ZnO (wurtzite), Li content 8.33% and Al content 8.33% of cation sites (stress-free, one quasi-random Zn40Li4Al4O48 cell, uniform polarization reversal through the layered hexagonal structure) was studied in r²SCAN+rVV10 (remark: not checked against measurements), where its energy barrier for polarization reversal equals 68.1 meV per formula unit, its ΔE(reversed − initial), same dopant site occupancy equals -0.3 meV per formula unit and its half the switched polarization along c equals 85.2 μC cm⁻².

vacancy-compensated Tb-doped Pca2₁ HfO2, Tb on 6.25% of cation sites and vacancies on 1.56% of O sites (stress-free, one quasi-random Hf30Tb2O63 cell, uniform polarization reversal through the tetragonal structure) was studied in r²SCAN+rVV10 (remark: not checked against measurements; the tetragonal structure is distorted), where its energy barrier for polarization reversal equals 68.7 meV per formula unit, its ΔE(reversed − initial), same dopant site occupancy equals 21.5 meV per formula unit and its half the switched polarization along c equals 49.2 μC cm⁻².